{"compound": "Si(100)-2×1 slab with the dangling bond of every dimer atom saturated by one H", "system": "reaction Si-H* + AlEt3 → Si-Et* + AlHEt2 (ligand's swap with surface hydrogen), cell area 1.18 nm²", "method": "r2SCAN+rVV10", "remark": "its k-points omit Γ, so the gap may be too wide", "lowest unoccupied level of the slab (after the step, with any gaseous product gone, relative to vacuum) [eV]": -3.37}
{"compound": "H/Si₀.₅Ge₀.₅(100)-(2×1) at a coverage of one H on each dimer atom", "system": "etch step (*Ge)2(*SiH)Ge• + C2F6(g) → (*Ge)2(*SiH)GeF + CF3(CF2)(g) (the dangling bond taking F from C2F6), cell area 1.22 nm²", "method": "r2SCAN+rVV10", "remark": "its k-points omit Γ, so the gap may be too wide; one random arrangement of the alloy", "lowest unoccupied level of the slab (after the step, with any gaseous product gone, relative to vacuum) [eV]": -3.73}
{"compound": "β-Si₃N₄(0001) at surface densities of 6.0 Cl nm⁻² and 6.0 NH nm⁻²", "system": "etch step (*N)SiCl3 + Cl2(g) → *NCl + SiCl4(g) (Cl2 breaking the last Si-N back bond; once the site has reacted with 2 HCl), cell area 1.50 nm²", "method": "r2SCAN+rVV10", "remark": "includes the strain of a crowded layer; one edge is a state of the slab's back", "lowest unoccupied level of the slab (after the step, with any gaseous product gone, relative to vacuum) [eV]": -2.65}
{"compound": "(101)-oriented alpha-cristobalite SiO₂ with a silanol number of 4.9 OH/nm2 (all single silanols)", "system": "reaction O-H* + Ti(OEt)4 → O-Ti(OEt)3* + EtOH (first ligand exchange), cell area 1.63 nm²", "method": "HSE06-D3(BJ)//r2SCAN+rVV10", "lowest unoccupied level of the slab (after the step, with any gaseous product gone, relative to vacuum) [eV]": -2.11}
{"compound": "Ge(100)-(2×1), with one F on each dimer atom", "system": "etch step (*Ge)2(*GeF)GeF + MeOH(g) → (*Ge)2(*GeF)Ge(OCH3) + HF(g) (MeOH replacing F), 1.28 nm² cell", "method": "r2SCAN+rVV10", "remark": "its k-points omit Γ, so the gap may be too wide", "lowest unoccupied level of the slab (after the step, with any gaseous product gone, relative to vacuum) [eV]": -5.41}
{"compound": "4H-SiC(0001), with one H on each top Si atom", "system": "etch step (*C)3Si• + COF2(g) → (*C)3SiF + COF(g) (the dangling bond taking F from COF2), 0.98 nm² cell", "method": "HSE06-D3(BJ)//r2SCAN+rVV10", "remark": "on the hexagonally stacked one of this polytype's two terraces", "lowest unoccupied level of the slab (after the step, with any gaseous product gone, relative to vacuum) [eV]": -3.29}